Simulation summary

WC run on Pb2ZrSnO6 (Pmm2), biaxially strained by -1% in the (001) plane (remark: doubtful) finished: directional harmonic mean hole mass ⟨1/m_h*⟩⁻¹ = 1.227 m_e
EAM (force field) run on Ti4CoNiAl5 (Pm), -3% biaxial strain in the (010) plane, other dimensions held (remark: doubtful: it relaxed to a cell whose proportions differ from the given one's by over 8%) finished: strain energy per atom = 14.80 meV atom⁻¹, average in-plane stress (tensile positive) = -5.450 GPa
HSE06 run on Ag3NO3Se (R3c), +1.5% uniaxial strain along [1-100] finished: calculated lowest direct bandgap = 1.977 eV
HSE06 run on Ca2TiSe4 (Cmmm) finished: calculated lowest direct bandgap = 1.222 eV, median of the energy distribution of optical transitions = 4.465 eV
evGW@r²SCAN run on KAgHgS2 (C2/m), biaxially strained by +3% in the (010) plane finished: calculated lowest direct bandgap = 1.099 eV
r²SCAN run on Sr12Ag2MgIn (Cmmm) finished: volume per atom = 44.0 Å3/atom
PET-MAD-S 1.6 (machine-learned potential) run on Ag3AlF8 (C222), -1% uniaxial strain parallel to [100] finished: volume per atom = 15.1 Å3/atom
HSE06 run on Y2S2Te (I4/mmm), on the lattice of Pr2S2Te finished: calculated lowest direct bandgap = 1.819 eV
HSE06 run on Pb4Zr3O10 (I4/mmm) finished: calculated lowest direct bandgap = 3.151 eV, median of the energy distribution of optical transitions = 6.875 eV
PET-OMat-S (machine-learned potential) run on CoPt2Cu2Al (Fmm2), at 6 GPa finished: volume per atom = 13.4 Å3/atom
PBEsol run on Sr3Fe2O4F2 (I4/mmm) finished: volume per atom = 13.4 Å3/atom
rVV10 run on C6H8B2O4 (P-1) finished: CBM effective mass = 1.61 m_e
PBEsol run on Pu3Al (P4mm) finished: volume per atom = 19.5 Å3/atom
r²SCAN run on Hf6GeAs2 (P-62m), P-62m chemical order, 50% hetero-pairs finished: a-axis length = 7.214 Å, unit cell dimension c = 3.809 Å, density ρ = 12.51 g/cm³, average nearest-neighbour interatomic distance = 2.749 Å
HSE06 run on Zr3TiO8 (I-42m) (remark: doubtful) finished: CBM effective mass = 2.57 m_e
vdW-DF-cx run on ZrRhGa (P-6m2) finished: E_f = -0.76 eV per atom
PBEsol run on FeCo3Au3 (Cm), -3% uniaxial strain parallel to [100] finished: volume per atom = 13.5 Å3/atom
PBEsol run on In3Ga3AsSb5 (Pmm2) finished: 589 nm reflectivity = 77.33 %, RI at 589 nm = 2.528, imaginary part of the refractive index at 589 nm = 5.672, imaginary part of the refractive index at 193 nm = 2.346
HSE06 run on AuAg2In2 (I4mm) finished: E_f = -0.07 eV per atom
r²SCAN+rVV10 run on Pb4Sb6S13 (P1) finished: calculated lowest direct bandgap = 1.258 eV
r²SCAN+rVV10 run on V2MoO8 (Cmm2) finished: calculated band gap = 1.10 eV
DD-RSH-CAM run on 4H-stannic sulfide, at 4 GPa finished: strong-absorption onset (α = 10 μm⁻¹) = 3.118 eV, 589 nm reflectivity = 24.39 %, RI at 589 nm = 2.951, imaginary part of the refractive index at 589 nm = 0.000, RI at 193 nm = 3.103, imaginary part of the refractive index at 193 nm = 1.883; vs measured: SnS2 (P-3m1) at ambient pressure: refractive index = 2.85 (in the basal plane)
LDA run on YHg2Al2 (I4/mmm) finished: calculated band gap = 0.00 eV
r²SCAN run on InGa3Sb3As7 (R3m), at the lattice parameters of InGa3Al3As7 finished: DOS near E_F (about ±0.4 eV) = 0.267 states/eV per atom